Ca5In2P6 [Pbam, #55]
functional: r²SCAN
effective hole mass along the crystallographic c axis: 0.25 m_e
effective hole mass parallel to b: 1.6 m_e
effective mass of holes in the a direction: 28 m_e

MnSnO4 [I-4m2, #119]
functional: r²SCAN+U
minimum Mn–O interatomic distance: 1.88 Å
minimum Sn–O interatomic distance: 2.00 Å

CrSi4P4 [P1, #1]
functional: r²SCAN
electron occupation of the 3d subshell per chromium atom: 5.2
Cr 3d-band center vs. E_F (occupied states): -2.52 eV
electron occupation of the 3p subshell per silicon atom: 2.5
electron occupation of the 3p subshell per phosphorus atom: 3.6
P 3p-band center vs. E_F (occupied states): -4.94 eV

Ca5Pd6Ag [Immm, #71]
functional: r²SCAN
electron occupation of the 4d subshell per palladium atom: 9.7
Pd 4d-band center vs. E_F (occupied states): -2.69 eV
electron occupation of the 4d subshell per silver atom: 9.9
Ag 4d-band center vs. E_F (occupied states): -4.57 eV